intermetallic W3Rh [#221]
functional: SevenNet-l3i5 (machine-learned potential)
cell volume per atom: 16 Å3/atom

ordered Mg0.5Zn0.5Se [#115], +1.5% shear strain between [100] and [001]
functional: r2SCAN
directionally averaged lattice thermal conductivity κ_L at 300 K: 14.56 W m⁻¹ K⁻¹
in-plane (⊥ c) lattice thermal conductivity at 300 K: 15.29 W m⁻¹ K⁻¹
c-axis κ_lat at 300 K: 13.10 W m⁻¹ K⁻¹
isotropic average of the lattice thermal conductivity tensor at 300 K in the absence of isotopic disorder: 15.53 W m⁻¹ K⁻¹